First-principles data

We ran r2SCAN meta-GGA on CoRh (space group P4/mmm) and found that its site moments (Co) is 2.25 μB and its site moments (Rh) is 0.92 μB. When Ti6PdGaN2 (space group Fm-3m) is calculated with r2SCAN meta-GGA, the site moments (Ti) is 0.18 μB and the site moments (Pd) is 0.09 μB. We ran r2SCAN+U on Rb2UF6 (space group Cmcm) and found that its site moments (U) is 1.67 μB. We ran r2SCAN meta-GGA on Li3Y2USe6 (space group C2/m) and found that its site moments (U) is 2.67 μB. We ran r2SCAN meta-GGA on tetragonal Br2 F4 Rb2 Rh1 (space group #139) and found that its site moments (Rh) is 0.62 μB and its site moments (F) is 0.06 μB. When tetragonal Ba1 Ni1 O4 Sr1 (space group #107) is calculated with r2SCAN+U, the site moments (Ni) is 0.96 μB. When CaEu(OH)2Cl2 (space group P3m1) is calculated with r2SCAN meta-GGA, the site moments (Eu) is 6.70 μB. We ran r2SCAN+U on monoclinic Cu3 Mn1 O16 P4 (space group #6) and found that its site moments (Mn) is 3.29 μB. We ran r2SCAN+U+rVV10 on CsSrMnCl6 (space group C2) and found that its site moments (Mn) is 3.77 μB. When orthorhombic Co1 Mg2 Sc6 (space group #38) is calculated with r2SCAN meta-GGA, the site moments (Co) is 1.07 μB. We ran r2SCAN+U+rVV10 on triclinic Br6 In2 Ti1 Tl1 (space group #2) and found that its site moments (Ti) is 0.88 μB. When hexagonal Cl8 Cs3 Re1 (space group #186) is calculated with r2SCAN+rVV10, the site moments (Re) is 1.35 μB. We ran r2SCAN+rVV10 on C8H12N2NiO4S (space group Pmc21) and found that its site moments (Ni) is 1.63 μB. When orthorhombic Mn3 Sc2 Si5 (space group #72) is calculated with r2SCAN meta-GGA, the site moments (Sc) is -0.07 μB. When Mn4O7F (space group P21) is calculated with r2SCAN+U, the site moments (F) is 0.03 μB. We ran r2SCAN meta-GGA on monoclinic Fe1 Ni6 Pd2 (space group #12) and found that its site moments (Fe) is 3.26 μB and its site moments (Pd) is 0.29 μB.